First-principles data

At the r²SCAN level, Pd2Ag3Au in Cmmm shows a permittivity at 633 nm (ε1) of -6.2 and a permittivity at 633 nm (ε2) of 14.
At the r²SCAN level, La2Pd2Ga in Immm shows an interband ε2 (0.5 eV) of 44, an interband ε2 (0.75 eV) of 36, an interband ε2 (1 eV) of 36, an interband ε2 (1.25 eV) of 29, an interband ε2 (1.5 eV) of 25 and an interband ε2 (2 eV) of 19.
According to r²SCAN, SrCu8P4 in I4/m has an absorption of a small sphere in water (400 to 700 nm) of 13 μm²/μm³ and an absorption of a small sphere in water (700 to 1350 nm) of 8.4 μm²/μm³.
At the r²SCAN level, CeEuN2 in R-3m shows a magnetisation of 1.25 T and a spin polarisation at Fermi level of 95 %.
According to r2SCAN+U+rVV10, CuSiF6·4H2O in P21/c has a field gradient Vzz (Cu) of -19.8 ×10²¹ V/m², a field gradient's asymmetry (Cu) of 0.03, a quadrupole coupling size (Cu) of 105 MHz, a highest NQR line (Cu) of 52.7 MHz, a field gradient Vzz (Si) of -1.42 ×10²¹ V/m² and a field gradient's asymmetry (Si) of 0.36.
At the r2SCAN+U level, Ac2CoPuO8 in P-1 shows an electron effective mass of 2.20 m_e.
According to r²SCAN, LaY2Ag4Sn4 in Immm has an interband ε2 (0.5 eV) of 37, an interband ε2 (0.75 eV) of 18, an interband ε2 (1 eV) of 15, an interband ε2 (1.25 eV) of 18, an interband ε2 (1.5 eV) of 22 and an interband ε2 (2 eV) of 19.
At the r2SCAN+rVV10 level, Cs3KZn2Cl8 in P-3m1 shows a quadrupole coupling size (Zn) of 10.6 MHz and a highest NQR line (Zn) of 3.19 MHz.
According to r2SCAN+U, Ca3Fe2TiO8 in P21 has a magnetic moment of 0.0 μB/atom.
According to r2SCAN+rVV10, Rb3Cd2Br3Cl4 in Immm has an energy above hull of 35 meV/atom, a cohesive energy of 2.96 eV/atom and a density of 3.77 g/cm³.
According to r²SCAN, Y6PdSe3S2 in C2/m has an absorption of a small sphere in water (400 to 700 nm) of 33 μm²/μm³ and an absorption of a small sphere in water (700 to 1350 nm) of 9.2 μm²/μm³.
At the HSE06 level, Na3LaAc2S6 in C2/m shows a computed band gap of 3.5 eV.